Compound, Space group, System, Method, Remark, Result
tetragonal Co2SnY, I4/mmm, keeping the YRh2Sn lattice, MACE-MPA-0 (machine-learned potential), doubtful: it relaxed to a cell whose proportions differ from the given one's by over 8%, lowest zone-center optical phonon frequency (negative if imaginary) 109.5 cm^-1
Ca2MgTe3, P-3m1, -, DFT (PBEsol), -, lowest zone-center optical phonon frequency (negative if imaginary) 66.57 cm^-1; ⟨ε_∞⟩ 7.415; static refractive index n(0) averaged over directions 2.723; Δn (n_e − n_o) 0.005
orthorhombic ordered Sn0.4Si0.6, Imm2, under 6 GPa pressure, DFT (r2SCAN), -, lowest zone-center optical phonon frequency (negative if imaginary) 33.48 cm^-1
tetragonal AsBi2GaIn2, I-4m2, keeping the In2GaAsSb2 lattice, hybrid DFT (HSE06), -, lowest zone-center optical phonon frequency (negative if imaginary) 26.55 cm^-1